TlCu₂Br₃ [Cmcm, no. 63] was studied in DFT-r2SCAN, where its calculated density equals 5.80 g/cc and its energy of cohesion equals 2.87 eV/atom.
Cs₂LiTlF₆ [C2/m, no. 12] was studied in DFT-r2SCAN, where its magnetic moment per atom equals 0.00 μ_B/atom.